First-principles data

Si (Fd-3m) with Mg on 0.781% of the Si sites (3.9×10²⁰ cm⁻³), periodic array of neutral dopants, at the undoped r2SCAN lattice, no spin-orbit coupling by LAK on r2SCAN geometries (remark: not checked against measurements; its carriers are neither clearly free nor bound; the valence band edge is ill-defined) => calculated mean energy of the majority-spin impurity band in the gap (above the valence band edge) 0.06 eV, calculated bottom of the majority-spin impurity band in the gap (above the valence band edge) 0.01 eV, calculated top of the majority-spin impurity band in the gap (above the valence band edge) 0.18 eV, filling of the majority-spin impurity band in the gap 100 %, share on Mg of the majority-spin impurity band in the gap 4 %, share on Mg's neighbors of the majority-spin impurity band in the gap 26 %
SiGe (space group F-43m) doped with 3.7×10²⁰ cm⁻³ Mn occupying 1.56% of the Ge sublattice, periodically doped ordered alloy, neutral impurities, r2SCAN cell parameters from before doping, excluding SOC by DFT-r2SCAN (remark: not checked against measurements; its carriers are neither clearly free nor bound; the valence band edge is ill-defined) => calculated mean energy of the majority-spin impurity band in the gap (above the valence band edge) 0.32 eV, calculated bottom of the majority-spin impurity band in the gap (above the valence band edge) 0.10 eV, calculated top of the majority-spin impurity band in the gap (above the valence band edge) 0.52 eV, filling of the majority-spin impurity band in the gap 4 %, share on Mn of the majority-spin impurity band in the gap 23 %, share on Mn's neighbors of the majority-spin impurity band in the gap 21 %
C-substituted GaP (F-43m, Ga-site dopant fraction 6.25%, dopant concentration 1.5×10²¹ cm⁻³), non-SOC calculation, ordered array of neutral impurities, host at its undoped r2SCAN lattice constants by LAK on r2SCAN geometries (remark: not checked against measurements) => calculated mean energy of the majority-spin impurity band in the gap (above the valence band edge) 1.66 eV, calculated bottom of the majority-spin impurity band in the gap (above the valence band edge) 1.17 eV, calculated top of the majority-spin impurity band in the gap (above the valence band edge) 1.80 eV, filling of the majority-spin impurity band in the gap 83 %, share on C of the majority-spin impurity band in the gap 19 %, share on C's neighbors of the majority-spin impurity band in the gap 36 %
MgZnO2:Mo (space group Pmc2₁) with Mo substituting 12.5% of Zn, [Mo_Zn] = 2.6×10²¹ cm⁻³, ordered alloy host, neutral dopants in a periodic supercell, lattice fixed at undoped r2SCAN values, Cs site, without spin-orbit coupling by LAK on r2SCAN geometries (remark: not checked against measurements; the host is distorted throughout the cell; another form is close in energy, and other methods may prefer it; the valence band edge is ill-defined) => calculated mean energy of the majority-spin impurity band in the gap (above the valence band edge) 1.85 eV, calculated bottom of the majority-spin impurity band in the gap (above the valence band edge) 1.25 eV, calculated top of the majority-spin impurity band in the gap (above the valence band edge) 2.06 eV, filling of the majority-spin impurity band in the gap 100 %, share on Mo of the majority-spin impurity band in the gap 53 %, share on Mo's neighbors of the majority-spin impurity band in the gap 12 %
O-substituted BP (F-43m, P-site dopant fraction 3.12%, dopant concentration 1.3×10²¹ cm⁻³), neutral impurities periodically arranged on sites of 3m symmetry, undoped crystal's r2SCAN cell dimensions, no spin-orbit interaction by TASK on r2SCAN geometries (remark: not checked against measurements) => calculated mean energy of the majority-spin impurity band in the gap (above the valence band edge) 0.63 eV, calculated bottom of the majority-spin impurity band in the gap (above the valence band edge) 0.50 eV, calculated top of the majority-spin impurity band in the gap (above the valence band edge) 0.71 eV, filling of the majority-spin impurity band in the gap 100 %, share on O of the majority-spin impurity band in the gap 6 %, share on O's neighbors of the majority-spin impurity band in the gap 41 %
Mn-substituted SiGe (F-43m, Ge-site dopant fraction 6.25%, dopant concentration 1.5×10²¹ cm⁻³), periodically doped ordered alloy, neutral impurities, r2SCAN cell parameters from before doping, excluding SOC by HSE06 on r2SCAN geometries (remark: not checked against measurements; its carriers are neither clearly free nor bound; the valence band edge is ill-defined) => calculated mean energy of the majority-spin impurity band in the gap (above the valence band edge) 0.32 eV, calculated bottom of the majority-spin impurity band in the gap (above the valence band edge) 0.00 eV, calculated top of the majority-spin impurity band in the gap (above the valence band edge) 0.93 eV, filling of the majority-spin impurity band in the gap 13 %, share on Mn of the majority-spin impurity band in the gap 20 %, share on Mn's neighbors of the majority-spin impurity band in the gap 29 %
Sn-doped AlN (P63mc, 2.78% of Al sites substituted, 1.3×10²¹ cm⁻³), non-SOC calculation, ordered array of neutral impurities, host at its undoped r2SCAN lattice constants by HSE06 on r2SCAN geometries (remark: not checked against measurements) => calculated mean energy of the majority-spin impurity band in the gap (above the valence band edge) 3.95 eV, calculated bottom of the majority-spin impurity band in the gap (above the valence band edge) 3.76 eV, calculated top of the majority-spin impurity band in the gap (above the valence band edge) 4.01 eV, filling of the majority-spin impurity band in the gap 100 %, share on Sn of the majority-spin impurity band in the gap 33 %, share on Sn's neighbors of the majority-spin impurity band in the gap 52 %